Relaxed structures from a DFT study of these cases:
- (dimethylamino)trimethylsilane adsorbed on bare Ta(110)
- the reaction SiMe3(NMe2) → C5H14NSi* + H* (by C-H scission; SiMe3(NMe2) = (dimethylamino)trimethylsilane) on bare Ta(110)
- the reaction SiMe3(NMe2) → SiMe3* + NMe2* (SiMe3(NMe2) = (dimethylamino)trimethylsilane) on bare Ta(110)

They can include metastable forms and reference structures, such as a clean host or a free molecule. Learned potentials proposed many of the starting structures, and made any amorphous part.

A slab (C5H15NSiTa64), relaxed in r2SCAN+rVV10 with the first 32 atoms held:
86
Lattice="11.4097 0 0 -3.8032 10.7572 0 0 0 27.5" pbc="T T F"
Ta 0.951 1.345 6
Ta 3.803 1.345 6
Ta 6.656 1.345 6
Ta 9.508 1.345 6
Ta 0 4.034 6
Ta 2.852 4.034 6
Ta 5.705 4.034 6
Ta 8.557 4.034 6
Ta -0.951 6.723 6
Ta 1.902 6.723 6
Ta 4.754 6.723 6
Ta 7.606 6.723 6
Ta -1.902 9.412 6
Ta 0.951 9.412 6
Ta 3.803 9.412 6
Ta 6.656 9.412 6
Ta 0 0 8.329
Ta 2.852 0 8.329
Ta 5.705 0 8.329
Ta 8.557 0 8.329
Ta -0.951 2.689 8.329
Ta 1.902 2.689 8.329
Ta 4.754 2.689 8.329
Ta 7.606 2.689 8.329
Ta -1.902 5.379 8.329
Ta 0.951 5.379 8.329
Ta 3.803 5.379 8.329
Ta 6.656 5.379 8.329
Ta -2.852 8.068 8.329
Ta 0 8.068 8.329
Ta 2.852 8.068 8.329
Ta 5.705 8.068 8.329
Ta 0.954 1.344 10.636
Ta 3.801 1.346 10.645
Ta 9.507 1.345 10.647
Ta 0 4.032 10.639
Ta 7.605 6.725 10.645
Ta -1.902 9.413 10.644
Ta 3.805 9.413 10.64
Ta 6.657 9.41 10.637
Ta 6.649 1.351 10.652
Ta 2.862 4.042 10.682
Ta 5.697 4.039 10.658
Ta 8.55 4.038 10.653
Ta -0.942 6.719 10.652
Ta 1.907 6.72 10.658
Ta 4.75 6.712 10.681
Ta 0.958 9.405 10.653
Ta 1.912 2.677 12.847
Ta 5.718 8.061 12.847
Ta 0.001 0 12.879
Ta 2.851 0.001 12.886
Ta -0.941 2.691 12.892
Ta 4.749 2.707 12.887
Ta 7.649 2.659 12.879
Ta -1.892 5.376 12.885
Ta 0.935 5.381 12.867
Ta 6.638 5.375 12.887
Ta -2.853 8.07 12.886
Ta -0.025 8.084 12.896
Ta 2.844 8.083 12.868
Ta 4.754 10.749 12.893
Ta 1.907 10.752 12.884
Ta 3.798 5.385 13.232
H 1.433 5.615 15.438
H 2.785 7.533 15.439
H 5.328 2.53 15.472
H 7.002 4.894 15.477
N 3.553 5.556 15.6
H 2.099 3.995 15.751
H 4.534 7.45 15.754
C 2.203 5.052 15.985
C 3.573 6.996 15.987
H 3.726 2.435 16.22
H 6.547 6.441 16.209
C 4.731 2.842 16.34
C 6.504 5.359 16.339
Si 4.798 4.678 16.628
H 2.016 5.217 17.053
H 3.354 7.116 17.055
H 5.184 2.345 17.205
H 7.123 5.11 17.208
C 4.368 4.98 18.428
H 3.396 4.581 18.721
H 4.412 6.03 18.723
H 5.12 4.452 19.022

A slab (C5H15NSiTa64), relaxed in r2SCAN+rVV10 with the first 32 atoms held:
86
Lattice="11.4097 0 0 -3.8032 10.7572 0 0 0 27.5" pbc="T T F"
Ta 0.951 1.345 6
Ta 3.803 1.345 6
Ta 6.656 1.345 6
Ta 9.508 1.345 6
Ta 0 4.034 6
Ta 2.852 4.034 6
Ta 5.705 4.034 6
Ta 8.557 4.034 6
Ta -0.951 6.723 6
Ta 1.902 6.723 6
Ta 4.754 6.723 6
Ta 7.606 6.723 6
Ta -1.902 9.412 6
Ta 0.951 9.412 6
Ta 3.803 9.412 6
Ta 6.656 9.412 6
Ta 0 0 8.329
Ta 2.852 0 8.329
Ta 5.705 0 8.329
Ta 8.557 0 8.329
Ta -0.951 2.689 8.329
Ta 1.902 2.689 8.329
Ta 4.754 2.689 8.329
Ta 7.606 2.689 8.329
Ta -1.902 5.379 8.329
Ta 0.951 5.379 8.329
Ta 3.803 5.379 8.329
Ta 6.656 5.379 8.329
Ta -2.852 8.068 8.329
Ta 0 8.068 8.329
Ta 2.852 8.068 8.329
Ta 5.705 8.068 8.329
Ta 3.803 1.344 10.645
Ta 9.503 1.344 10.641
Ta 6.658 1.351 10.642
Ta -0.005 4.038 10.648
Ta 5.706 4.03 10.643
Ta 1.901 6.723 10.646
Ta -1.901 9.412 10.642
Ta 0.953 9.413 10.633
Ta 3.802 9.411 10.646
Ta 0.944 1.35 10.653
Ta 2.845 4.036 10.653
Ta 8.56 4.042 10.676
Ta -0.959 6.711 10.684
Ta 4.76 6.717 10.655
Ta 7.61 6.72 10.655
Ta 6.661 9.406 10.654
Ta 0.015 8.07 12.833
Ta 5.705 0.002 12.873
Ta -0.937 2.687 12.852
Ta 1.934 2.664 12.896
Ta 4.756 2.69 12.886
Ta 7.617 2.712 12.869
Ta 0.942 5.361 12.871
Ta 3.786 5.374 12.888
Ta 6.648 5.384 12.873
Ta 2.847 8.064 12.895
Ta 5.67 8.095 12.892
Ta 8.544 8.067 12.867
Ta -3.799 10.747 12.893
Ta -0.954 10.752 12.888
Ta 4.757 10.752 12.884
Ta 9.473 5.343 13.239
H 7.542 2.617 15.544
H 0.295 5.743 15.464
H 6.36 5.718 15.533
H -1.147 7.607 15.501
N -1.823 5.593 15.613
H 8.491 7.426 15.559
H -0.298 4.128 15.921
C -1.97 7.04 15.945
H 9.254 2.45 15.952
C -0.454 5.198 16.056
C 8.305 2.871 16.291
C 6.72 5.533 16.552
Si 8.373 4.691 16.663
H 5.973 4.891 17.028
H -1.945 7.205 17.03
H -0.293 5.467 17.106
H 6.717 6.493 17.073
H 8.023 2.343 17.209
C 8.952 4.825 18.443
H 9.814 4.188 18.65
H 9.186 5.837 18.775
H 8.13 4.465 19.069

A slab (C5H15NSiTa64), relaxed in r2SCAN+rVV10 with the first 32 atoms held:
86
Lattice="11.4097 0 0 -3.8032 10.7572 0 0 0 27.5" pbc="T T F"
Ta 0.951 1.345 6
Ta 3.803 1.345 6
Ta 6.656 1.345 6
Ta 9.508 1.345 6
Ta 0 4.034 6
Ta 2.852 4.034 6
Ta 5.705 4.034 6
Ta 8.557 4.034 6
Ta -0.951 6.723 6
Ta 1.902 6.723 6
Ta 4.754 6.723 6
Ta 7.606 6.723 6
Ta -1.902 9.412 6
Ta 0.951 9.412 6
Ta 3.803 9.412 6
Ta 6.656 9.412 6
Ta 0 0 8.329
Ta 2.852 0 8.329
Ta 5.705 0 8.329
Ta 8.557 0 8.329
Ta -0.951 2.689 8.329
Ta 1.902 2.689 8.329
Ta 4.754 2.689 8.329
Ta 7.606 2.689 8.329
Ta -1.902 5.379 8.329
Ta 0.951 5.379 8.329
Ta 3.803 5.379 8.329
Ta 6.656 5.379 8.329
Ta -2.852 8.068 8.329
Ta 0 8.068 8.329
Ta 2.852 8.068 8.329
Ta 5.705 8.068 8.329
Ta 6.655 1.348 10.642
Ta 2.857 4.035 10.641
Ta 5.702 4.028 10.642
Ta 8.557 4.034 10.644
Ta -0.951 6.724 10.643
Ta 4.754 6.724 10.646
Ta 7.604 6.722 10.632
Ta 6.655 9.413 10.647
Ta 0.955 1.341 10.65
Ta 3.8 1.337 10.674
Ta 9.516 1.343 10.652
Ta 0.006 4.029 10.652
Ta 1.896 6.731 10.653
Ta -1.893 9.426 10.686
Ta 0.947 9.417 10.657
Ta 3.797 9.419 10.654
Ta 8.537 8.062 12.83
Ta 0.006 0.016 12.875
Ta 8.574 0.007 12.886
Ta 1.889 2.694 12.856
Ta 4.742 2.668 12.866
Ta 7.604 2.688 12.887
Ta 10.428 2.713 12.895
Ta -1.898 5.383 12.887
Ta 0.948 5.39 12.891
Ta 3.802 5.384 12.884
Ta 6.656 5.375 12.875
Ta 2.884 8.04 12.892
Ta 0.014 8.069 12.873
Ta 5.708 8.071 12.895
Ta 1.911 10.754 12.875
Ta 2.89 0.045 13.23
H -1.633 8.488 15.441
H -3.149 10.29 15.42
H 6.095 0.171 15.529
H 0.129 8.739 15.531
H 4.587 2.881 15.623
N -1.041 10.524 15.6
H 1.174 1.16 15.923
C -0.841 9.079 15.909
C 1.373 0.096 16.035
H 2.878 2.909 16.05
C 3.857 2.544 16.366
C 5.642 0.024 16.517
Si 3.923 0.711 16.673
H 1.91 9.721 16.767
H -0.878 8.89 16.989
H -2.594 10.551 17.075
H 6.279 0.574 17.218
H 4.109 3.051 17.304
C 3.37 0.458 18.449
H 2.446 0.993 18.677
H -0.558 10.174 18.749
H 4.15 0.883 19.087

A slab (C5H15NSiTa64), relaxed in r2SCAN+rVV10 with the first 32 atoms held:
86
Lattice="11.4097 0 0 -3.8032 10.7572 0 0 0 27.5" pbc="T T F"
Ta 0.951 1.345 6
Ta 3.803 1.345 6
Ta 6.656 1.345 6
Ta 9.508 1.345 6
Ta 0 4.034 6
Ta 2.852 4.034 6
Ta 5.705 4.034 6
Ta 8.557 4.034 6
Ta -0.951 6.723 6
Ta 1.902 6.723 6
Ta 4.754 6.723 6
Ta 7.606 6.723 6
Ta -1.902 9.412 6
Ta 0.951 9.412 6
Ta 3.803 9.412 6
Ta 6.656 9.412 6
Ta 0 0 8.329
Ta 2.852 0 8.329
Ta 5.705 0 8.329
Ta 8.557 0 8.329
Ta -0.951 2.689 8.329
Ta 1.902 2.689 8.329
Ta 4.754 2.689 8.329
Ta 7.606 2.689 8.329
Ta -1.902 5.379 8.329
Ta 0.951 5.379 8.329
Ta 3.803 5.379 8.329
Ta 6.656 5.379 8.329
Ta -2.852 8.068 8.329
Ta 0 8.068 8.329
Ta 2.852 8.068 8.329
Ta 5.705 8.068 8.329
Ta 0.946 1.348 10.632
Ta 9.508 1.346 10.64
Ta 3.798 1.351 10.644
Ta 8.549 4.036 10.648
Ta 7.611 6.726 10.637
Ta -1.898 9.411 10.648
Ta 0.959 9.404 10.649
Ta 3.808 9.412 10.638
Ta 6.654 9.416 10.635
Ta 6.649 1.35 10.651
Ta 0.004 4.04 10.657
Ta 2.854 4.049 10.679
Ta 5.7 4.038 10.653
Ta -0.944 6.717 10.653
Ta 1.904 6.705 10.667
Ta 4.747 6.716 10.68
Ta 1.881 2.704 12.832
Ta 2.855 0.01 12.891
Ta 5.699 -0.001 12.884
Ta 11.407 0.002 12.879
Ta 4.776 2.679 12.872
Ta 7.626 2.669 12.895
Ta 10.453 2.696 12.881
Ta 6.672 5.379 12.859
Ta 9.49 5.38 12.88
Ta 2.873 8.032 12.856
Ta -0.039 8.102 12.871
Ta 5.709 8.077 12.852
Ta 8.546 8.074 12.893
Ta 4.757 10.754 12.883
Ta 0.942 5.379 12.998
Ta 3.83 5.385 13.219
H 1.135 4.531 15.254
H 0.545 6.245 15.25
H 4.816 3.255 15.437
H 3.249 8.275 15.533
N 4.001 5.213 15.602
H 6.126 5.243 15.587
H 3.066 3.296 15.765
H 5.372 6.837 15.791
C 1.03 5.456 15.856
C 4.019 3.775 15.989
C 5.299 5.786 16.062
Si 2.664 6.037 16.539
C 2.9 7.878 16.494
H 0.307 5.195 16.633
H 1.949 8.372 16.714
H 4.244 3.662 17.056
H 5.411 5.673 17.148
H 3.626 8.196 17.247
C 2.754 5.483 18.325
H 2.472 4.439 18.463
H 3.731 5.641 18.785
H 2.036 6.09 18.885

A slab (C5H15NSiTa64), relaxed in r2SCAN+rVV10 with the first 32 atoms held:
86
Lattice="11.4097 0 0 -3.8032 10.7572 0 0 0 27.5" pbc="T T F"
Ta 0.951 1.345 6
Ta 3.803 1.345 6
Ta 6.656 1.345 6
Ta 9.508 1.345 6
Ta 0 4.034 6
Ta 2.852 4.034 6
Ta 5.705 4.034 6
Ta 8.557 4.034 6
Ta -0.951 6.723 6
Ta 1.902 6.723 6
Ta 4.754 6.723 6
Ta 7.606 6.723 6
Ta -1.902 9.412 6
Ta 0.951 9.412 6
Ta 3.803 9.412 6
Ta 6.656 9.412 6
Ta 0 0 8.329
Ta 2.852 0 8.329
Ta 5.705 0 8.329
Ta 8.557 0 8.329
Ta -0.951 2.689 8.329
Ta 1.902 2.689 8.329
Ta 4.754 2.689 8.329
Ta 7.606 2.689 8.329
Ta -1.902 5.379 8.329
Ta 0.951 5.379 8.329
Ta 3.803 5.379 8.329
Ta 6.656 5.379 8.329
Ta -2.852 8.068 8.329
Ta 0 8.068 8.329
Ta 2.852 8.068 8.329
Ta 5.705 8.068 8.329
Ta 0.949 1.348 10.636
Ta 3.801 1.347 10.64
Ta 9.508 1.344 10.643
Ta 0.003 4.035 10.647
Ta 7.608 6.726 10.637
Ta -1.901 9.412 10.646
Ta 3.806 9.413 10.642
Ta 6.654 9.414 10.636
Ta 6.649 1.351 10.653
Ta 2.856 4.045 10.683
Ta 5.7 4.037 10.656
Ta 8.549 4.037 10.651
Ta -0.944 6.719 10.654
Ta 1.906 6.713 10.658
Ta 4.746 6.716 10.683
Ta 0.957 9.406 10.652
Ta 1.887 2.697 12.845
Ta 5.698 8.08 12.848
Ta -0.001 0.002 12.88
Ta 2.855 0.01 12.89
Ta 5.7 0.002 12.885
Ta -0.951 2.69 12.882
Ta 4.768 2.678 12.87
Ta 7.633 2.669 12.895
Ta 0.964 5.382 12.909
Ta 6.671 5.376 12.861
Ta 9.496 5.383 12.883
Ta 2.861 8.043 12.866
Ta -0.044 8.102 12.881
Ta 8.548 8.066 12.891
Ta 4.755 10.753 12.888
Ta 3.814 5.374 13.233
H 0.642 6.09 15.343
H 4.854 3.238 15.407
H 6.172 5.203 15.496
N 4.047 5.197 15.607
H 3.213 8.257 15.558
H 5.443 6.807 15.742
H 3.112 3.282 15.78
H 1.009 4.422 15.851
C 4.072 3.755 15.983
C 5.371 5.755 16.008
C 1.066 5.471 16.15
Si 2.772 6.023 16.638
C 3.012 7.863 16.562
H 2.103 8.356 16.917
H 4.328 3.632 17.042
H 0.387 5.6 17
H 5.537 5.634 17.086
H 3.84 8.188 17.198
C 3.021 5.481 18.416
H 2.718 4.447 18.589
H 4.039 5.608 18.786
H 2.376 6.113 19.034

A slab (C5H15NSiTa64), relaxed in r2SCAN+rVV10 with the first 32 atoms held:
86
Lattice="11.4097 0 0 -3.8032 10.7572 0 0 0 27.5" pbc="T T F"
Ta 0.951 1.345 6
Ta 3.803 1.345 6
Ta 6.656 1.345 6
Ta 9.508 1.345 6
Ta 0 4.034 6
Ta 2.852 4.034 6
Ta 5.705 4.034 6
Ta 8.557 4.034 6
Ta -0.951 6.723 6
Ta 1.902 6.723 6
Ta 4.754 6.723 6
Ta 7.606 6.723 6
Ta -1.902 9.412 6
Ta 0.951 9.412 6
Ta 3.803 9.412 6
Ta 6.656 9.412 6
Ta 0 0 8.329
Ta 2.852 0 8.329
Ta 5.705 0 8.329
Ta 8.557 0 8.329
Ta -0.951 2.689 8.329
Ta 1.902 2.689 8.329
Ta 4.754 2.689 8.329
Ta 7.606 2.689 8.329
Ta -1.902 5.379 8.329
Ta 0.951 5.379 8.329
Ta 3.803 5.379 8.329
Ta 6.656 5.379 8.329
Ta -2.852 8.068 8.329
Ta 0 8.068 8.329
Ta 2.852 8.068 8.329
Ta 5.705 8.068 8.329
Ta 0.952 1.345 10.649
Ta 3.804 1.348 10.644
Ta 6.656 1.345 10.642
Ta 9.507 1.343 10.648
Ta -0.002 4.036 10.65
Ta 2.852 4.036 10.648
Ta 5.703 4.033 10.643
Ta 8.556 4.034 10.646
Ta 4.754 6.723 10.649
Ta 3.804 9.413 10.647
Ta -0.95 6.723 10.664
Ta 1.899 6.726 10.653
Ta 7.606 6.725 10.654
Ta -1.904 9.41 10.662
Ta 0.952 9.41 10.653
Ta 6.658 9.41 10.653
Ta 2.843 0.023 12.871
Ta 5.711 0 12.877
Ta 8.551 0.003 12.892
Ta 11.394 0.015 12.889
Ta -0.949 2.684 12.884
Ta 1.907 2.687 12.89
Ta 4.755 2.692 12.887
Ta 7.603 2.687 12.877
Ta 0.963 5.37 12.885
Ta 3.808 5.373 12.89
Ta 6.646 5.377 12.879
Ta 9.51 5.366 12.885
Ta 0.021 8.062 12.924
Ta 2.857 8.071 12.889
Ta 5.698 8.07 12.889
Ta 8.53 8.074 12.917
H -0.361 8.257 15.181
H 8.561 7.912 15.364
H -1.191 4.956 15.714
H 8.542 5.191 16.234
H -0.54 9.681 16.22
C -0.395 8.596 16.267
C -2.739 8.287 16.422
H -2.893 9.37 16.384
C 9.562 5.022 16.593
H 0.584 8.375 16.688
H 7.856 7.828 16.984
N -1.455 7.946 16.961
H 9.577 4.039 17.073
H 1.149 6.079 17.221
Si -1.262 6.379 17.734
C 0.543 6.15 18.127
H 0.678 5.217 18.68
H 0.94 6.959 18.744
H 8.046 6.502 19.065
C 9.109 6.381 19.283
H 9.222 5.434 19.816
H -2.002 7.187 19.957

A slab (C5H15NSiTa64), relaxed in r2SCAN+rVV10 with the first 32 atoms held:
86
Lattice="11.4097 0 0 -3.8032 10.7572 0 0 0 27.5" pbc="T T F"
Ta 0.951 1.345 6
Ta 3.803 1.345 6
Ta 6.656 1.345 6
Ta 9.508 1.345 6
Ta 0 4.034 6
Ta 2.852 4.034 6
Ta 5.705 4.034 6
Ta 8.557 4.034 6
Ta -0.951 6.723 6
Ta 1.902 6.723 6
Ta 4.754 6.723 6
Ta 7.606 6.723 6
Ta -1.902 9.412 6
Ta 0.951 9.412 6
Ta 3.803 9.412 6
Ta 6.656 9.412 6
Ta 0 0 8.329
Ta 2.852 0 8.329
Ta 5.705 0 8.329
Ta 8.557 0 8.329
Ta -0.951 2.689 8.329
Ta 1.902 2.689 8.329
Ta 4.754 2.689 8.329
Ta 7.606 2.689 8.329
Ta -1.902 5.379 8.329
Ta 0.951 5.379 8.329
Ta 3.803 5.379 8.329
Ta 6.656 5.379 8.329
Ta -2.852 8.068 8.329
Ta 0 8.068 8.329
Ta 2.852 8.068 8.329
Ta 5.705 8.068 8.329
Ta 0.944 1.348 10.644
Ta 6.657 1.34 10.633
Ta 9.501 1.336 10.626
Ta 3.793 1.353 10.646
Ta 5.701 4.033 10.649
Ta 8.564 4.031 10.64
Ta -0.95 6.73 10.647
Ta 4.76 6.724 10.632
Ta -1.904 9.413 10.644
Ta 3.805 9.406 10.63
Ta 6.656 9.412 10.641
Ta 2.841 4.036 10.658
Ta 0.01 4.06 10.698
Ta 1.896 6.721 10.7
Ta 7.621 6.721 10.651
Ta 0.956 9.408 10.655
Ta 10.441 2.666 12.822
Ta 3.849 5.341 12.839
Ta 2.812 0.016 12.873
Ta 5.689 0.015 12.901
Ta 11.38 0.022 12.894
Ta 1.899 2.686 12.897
Ta 4.785 2.653 12.892
Ta 7.599 2.675 12.876
Ta -1.892 5.413 12.85
Ta 6.695 5.371 12.89
Ta 2.903 8.043 12.917
Ta 5.718 8.057 12.879
Ta 8.532 8.098 12.9
Ta 4.733 10.726 12.876
Ta -0.011 8.073 12.961
Ta 0.971 5.418 13.25
H 0.382 9.844 13.942
C 1.469 7.409 14.72
H 2.32 8.133 14.946
H 0.587 8.016 15.07
H 0.764 2.665 15.494
H -1.194 4.037 15.521
N 0.792 4.777 15.554
H 2.386 3.38 15.664
H 3.979 5.154 15.661
H -1.074 5.789 15.754
C 1.342 3.471 15.967
C -0.618 4.83 16.012
Si 1.728 6.202 16.122
C 3.5 5.75 16.445
H 4.09 6.664 16.554
H 1.275 3.336 17.055
H -0.679 4.687 17.097
H 3.575 5.189 17.381
H -0.023 7.233 17.581
C 0.998 6.87 17.705
H 1.61 7.713 18.04
H 1.004 6.126 18.506

A slab (C5H15NSiTa64), relaxed in r2SCAN+rVV10 with the first 32 atoms held:
86
Lattice="11.4097 0 0 -3.8032 10.7572 0 0 0 27.5" pbc="T T F"
Ta 0.951 1.345 6
Ta 3.803 1.345 6
Ta 6.656 1.345 6
Ta 9.508 1.345 6
Ta 0 4.034 6
Ta 2.852 4.034 6
Ta 5.705 4.034 6
Ta 8.557 4.034 6
Ta -0.951 6.723 6
Ta 1.902 6.723 6
Ta 4.754 6.723 6
Ta 7.606 6.723 6
Ta -1.902 9.412 6
Ta 0.951 9.412 6
Ta 3.803 9.412 6
Ta 6.656 9.412 6
Ta 0 0 8.329
Ta 2.852 0 8.329
Ta 5.705 0 8.329
Ta 8.557 0 8.329
Ta -0.951 2.689 8.329
Ta 1.902 2.689 8.329
Ta 4.754 2.689 8.329
Ta 7.606 2.689 8.329
Ta -1.902 5.379 8.329
Ta 0.951 5.379 8.329
Ta 3.803 5.379 8.329
Ta 6.656 5.379 8.329
Ta -2.852 8.068 8.329
Ta 0 8.068 8.329
Ta 2.852 8.068 8.329
Ta 5.705 8.068 8.329
Ta 0.943 1.339 10.615
Ta 3.798 1.352 10.637
Ta 6.648 1.359 10.635
Ta -0.007 4.029 10.631
Ta 8.549 4.035 10.638
Ta 5.714 4.053 10.643
Ta -0.958 6.721 10.643
Ta 4.761 6.731 10.642
Ta 0.945 9.414 10.634
Ta 3.807 9.421 10.627
Ta 6.651 9.405 10.647
Ta 9.507 1.351 10.652
Ta 2.852 4.045 10.68
Ta 1.898 6.719 10.7
Ta 7.613 6.713 10.679
Ta -1.911 9.395 10.652
Ta 4.813 2.716 12.835
Ta -0.057 8.072 12.845
Ta 5.694 0.005 12.877
Ta 8.516 0.013 12.891
Ta 11.384 0.037 12.855
Ta 1.907 2.605 12.862
Ta -0.933 2.726 12.888
Ta 7.63 2.677 12.887
Ta 9.456 5.409 12.895
Ta 5.65 8.087 12.85
Ta 2.823 8.174 12.894
Ta -0.961 10.746 12.858
Ta 0.929 5.297 12.988
Ta 3.801 5.447 12.987
Ta 6.649 5.34 13.074
Ta 8.544 8.081 13.073
N 2.373 5.4 14.698
H 5.684 5.279 15.009
H 2.05 7.509 15.017
H 8.209 9.004 15.013
H 2.653 3.301 15.072
Si 8.213 6.283 15.179
C 2.494 4.248 15.614
C 2.252 6.577 15.578
C 6.472 5.643 15.727
C 8.24 8.134 15.724
H 1.594 4.138 16.23
H 3.16 6.726 16.174
H 3.364 4.361 16.277
H 9.37 4.389 16.337
H -1.024 5.837 16.326
H 5.967 6.445 16.272
H 1.399 6.472 16.263
H -2.265 8.307 16.31
H 6.621 4.786 16.388
H 7.363 8.314 16.35
C 9.364 5.474 16.45
H 9.024 5.724 17.461

A slab (C5H15NSiTa64), relaxed in r2SCAN+rVV10 with the first 32 atoms held:
86
Lattice="11.4097 0 0 -3.8032 10.7572 0 0 0 27.5" pbc="T T F"
Ta 0.951 1.345 6
Ta 3.803 1.345 6
Ta 6.656 1.345 6
Ta 9.508 1.345 6
Ta 0 4.034 6
Ta 2.852 4.034 6
Ta 5.705 4.034 6
Ta 8.557 4.034 6
Ta -0.951 6.723 6
Ta 1.902 6.723 6
Ta 4.754 6.723 6
Ta 7.606 6.723 6
Ta -1.902 9.412 6
Ta 0.951 9.412 6
Ta 3.803 9.412 6
Ta 6.656 9.412 6
Ta 0 0 8.329
Ta 2.852 0 8.329
Ta 5.705 0 8.329
Ta 8.557 0 8.329
Ta -0.951 2.689 8.329
Ta 1.902 2.689 8.329
Ta 4.754 2.689 8.329
Ta 7.606 2.689 8.329
Ta -1.902 5.379 8.329
Ta 0.951 5.379 8.329
Ta 3.803 5.379 8.329
Ta 6.656 5.379 8.329
Ta -2.852 8.068 8.329
Ta 0 8.068 8.329
Ta 2.852 8.068 8.329
Ta 5.705 8.068 8.329
Ta 0.944 1.339 10.616
Ta 3.798 1.352 10.638
Ta 6.648 1.358 10.636
Ta -0.007 4.03 10.631
Ta 8.549 4.035 10.637
Ta 5.715 4.053 10.643
Ta -0.957 6.721 10.642
Ta 4.761 6.73 10.644
Ta 0.946 9.414 10.634
Ta 3.808 9.42 10.627
Ta 6.652 9.405 10.647
Ta 9.507 1.35 10.653
Ta 2.853 4.045 10.68
Ta 1.899 6.719 10.701
Ta 7.613 6.712 10.678
Ta -1.912 9.395 10.653
Ta 4.813 2.717 12.835
Ta -0.056 8.073 12.845
Ta 5.694 0.003 12.878
Ta 8.516 0.01 12.891
Ta 11.385 0.036 12.856
Ta 1.91 2.605 12.862
Ta -0.932 2.727 12.885
Ta 7.631 2.676 12.886
Ta 9.456 5.409 12.892
Ta 5.654 8.084 12.851
Ta 2.825 8.172 12.893
Ta -0.962 10.745 12.858
Ta 0.93 5.298 12.988
Ta 3.8 5.442 12.991
Ta 6.649 5.34 13.078
Ta 8.545 8.081 13.074
N 2.37 5.409 14.7
H 5.693 5.269 15.017
H 2.06 7.523 15.008
H -3.154 9.004 15.02
H 2.626 3.311 15.091
Si 8.218 6.282 15.181
C 2.482 4.263 15.625
C 2.255 6.592 15.574
C 6.483 5.63 15.734
C 8.237 8.133 15.729
H 1.582 4.169 16.245
H 3.163 6.739 16.17
H 3.355 4.371 16.285
H 9.39 4.388 16.326
H -1.014 5.843 16.321
H 5.978 6.424 16.289
H 1.4 6.498 16.258
H -2.288 8.291 16.349
H 7.34 8.327 16.321
H 6.64 4.768 16.387
C 9.377 5.472 16.445
H 9.037 5.714 17.458
